First-principles data

TiSmO3Cl in C2/m was studied in r²SCAN, where its average electron effective mass equals 6.80 m_e.
Within r²SCAN+rVV10, Ge3As2P in C2/m is found to have an average electron effective mass of 0.28 m_e.
Within r²SCAN+rVV10, SrYCuTe2Se in Cmcm is found to have an average electron effective mass of 0.51 m_e.
InEuI3 in Cmcm was studied in r²SCAN+rVV10, where its average electron effective mass equals 0.51 m_e.